Computed values

| formula | space group | functional | C11 [GPa] | C12 [GPa] | C13 [GPa] | C22 [GPa] | C23 [GPa] | C33 [GPa] |
|---|---|---|---|---|---|---|---|---|
| La4Pd3Au5 | #6 | DFT (r2SCAN) | 105 | 76.6 | 56.6 | 98.9 | 79.1 | 138 |